{"formula": "Ag₃Cu₃Sn₂", "sg": "Pm, No. 6", "case": "+1% strain applied along the [001] axis", "xc": "PET-OMat-S (machine-learned potential)", "ΔE vs. the undeformed cell [meV atom⁻¹]": 0.183, "applied uniaxial stress (σ > 0 for tension) [GPa]": 0.260}
{"formula": "Ta", "sg": "Im-3m", "case": "+1% biaxial strain in the (001) plane", "xc": "EAM (force field)", "ΔE vs. the undeformed cell [meV atom⁻¹]": 2.560, "average in-plane stress (tensile positive) [GPa]": 2.282}
{"formula": "NaCl-type AgCl", "case": "(110) in-plane biaxial strain of +3%, no out-of-plane cell relaxation", "xc": "GFN1-xTB (tight binding)", "ΔE vs. the undeformed cell [meV atom⁻¹]": 14.78, "average in-plane stress (tensile positive) [GPa]": 3.359}
{"formula": "InGa₃AlP₅", "sg": "R3m, No. 160", "case": "(0001) in-plane biaxial strain of +2.25%, no out-of-plane cell relaxation", "xc": "GFN1-xTB (tight binding)", "ΔE vs. the undeformed cell [meV atom⁻¹]": 11.42, "average in-plane stress (tensile positive) [GPa]": 3.380}
{"formula": "RbBr", "sg": "Pm3̄m, No. 221", "case": "strained +6.75% in shear between [001] and [110]", "xc": "DFT (LDA)", "ΔE vs. the undeformed cell [meV atom⁻¹]": 5.119, "stress in shear [GPa]": 0.790}
{"formula": "SrPbTi₂O₆", "sg": "Imm2, No. 44", "case": "under uniaxial strain of +3% in the [001] direction, other dimensions fixed", "xc": "PBE+U", "remark": "doubtful: it includes the strain energy of another functional's geometry", "ΔE vs. the undeformed cell [meV atom⁻¹]": 9.635}
{"formula": "Zr2CN", "sg": "P4/mmm", "case": "+2.4% biaxial strain in the (001) plane", "xc": "SevenNet-l3i5 (machine-learned potential)", "ΔE vs. the undeformed cell [meV atom⁻¹]": 20.59, "average in-plane stress (tensile positive) [GPa]": 10.14}
{"formula": "willemite-II Si₃N₄", "case": "(111) in-plane biaxial strain of +3%, no out-of-plane cell relaxation", "xc": "GFN1-xTB (tight binding)", "ΔE vs. the undeformed cell [meV atom⁻¹]": 28.50, "average in-plane stress (tensile positive) [GPa]": 13.72}
{"formula": "α-Ti", "sg": "P63/mmc", "case": "+2.4% biaxial strain in the (0001) plane, other dimensions held", "xc": "PET-MAD-S 1.6 (machine-learned potential)", "ΔE vs. the undeformed cell [meV atom⁻¹]": 15.19, "average in-plane stress (tensile positive) [GPa]": 5.694}
{"formula": "In₂Ga₂SeTe₃", "sg": "Fmm2, No. 42", "case": "+3% strain applied along the [010] axis", "xc": "SevenNet-l3i5 (machine-learned potential)", "ΔE vs. the undeformed cell [meV atom⁻¹]": 2.196, "applied uniaxial stress (σ > 0 for tension) [GPa]": 0.748}
{"formula": "K4AgAuBi2", "sg": "C2/m", "case": "-0.5% biaxial strain in the (100) plane", "xc": "SevenNet-0 (machine-learned potential)", "ΔE vs. the undeformed cell [meV atom⁻¹]": 0.125, "average in-plane stress (tensile positive) [GPa]": -0.112}
{"formula": "NaNbS₂", "sg": "P6₃/mmc, No. 194", "case": "(112̄0) in-plane biaxial strain of +3%, no out-of-plane cell relaxation", "xc": "CHGNet 0.3.0 (machine-learned potential)", "ΔE vs. the undeformed cell [meV atom⁻¹]": 9.479, "average in-plane stress (tensile positive) [GPa]": 2.768}